We ran r²SCAN on a (100)-oriented film of KAuBr3 (roughly 11 angstroms thick, using the ordered phase's crystallographic axes) and found that its electron affinity χ is 5.1 eV.
We ran GGA-PBEsol on a (010)-oriented CaBiO2Cl surface (P2_1/m) (6.1 Å thick layer) and found that its electron affinity χ is 2.2 eV.
We ran HSE on the (010) surface of CsK2Br3 (Immm) (6.9 Å film) and found that its electron affinity χ is 1.2 eV.
We ran HSE06@PBE on the (100) surface of Ga4AlAs5 (Imm2) (4.0 Å film) and found that its electron affinity χ is 3.4 eV.
We ran HSE on the (001) surface of Hf2TiO6 (P42/mnm) (18.7 Å film) and found that its electron affinity χ is 1.5 eV.
When a (10-10)-oriented Pb2CdSe3 surface (P-3m1) (10.9 Å thick layer) is calculated with HSE, the electron affinity χ is 3.9 eV.
We ran r2SCAN+D3(BJ) on the (11-20) surface of LaAlWO6 (P312) (7.6 Å film) and found that its electron affinity χ is 3.7 eV.
We ran HSE on the (100) surface of LaAgOSe (P4/nmm) (4.1 Å film) and found that its electron affinity χ is 3.0 eV.
We ran GGA-PBEsol on the (11-20) surface of KScSeTe (R3m) (6.1 Å film) and found that its electron affinity χ is 3.3 eV.
When a (100)-oriented Sc2S3 surface (Fddd) (3.7 Å thick layer) is calculated with r2SCAN+rVV10, the electron affinity χ is 4.2 eV.
When a neutral Zr vacancy in a sheet of ZrTiI4 (36-atom cell) is calculated with r2SCAN+D3(BJ)-ATM, the electron affinity χ is 3.9 eV.
We ran SCAN+rVV10 on a (010)-oriented InGa2P2Sb surface (Cm) (6.2 Å thick layer) and found that its electron affinity χ is 4.7 eV.
When a (100)-oriented ScBiS3 surface (P2_1/m) (6.1 Å thick layer) is calculated with optB86b-vdW, the electron affinity χ is 4.5 eV.
We ran DFT-LDA on a (001)-oriented AlSiP3 surface (Pnma) (6.1 Å thick layer) and found that its electron affinity χ is 4.2 eV.
We ran HSE06+D3 on a 2D slab of Ga6Te5Se (Cm) (1 ML) (remark: doubtful) and found that its electron affinity χ is 3.3 eV.
We ran DFT-LDA on the (10-10) surface of Rb2LiCrBr6 (P-3m1) (12.6 Å film) and found that its electron affinity χ is 3.9 eV.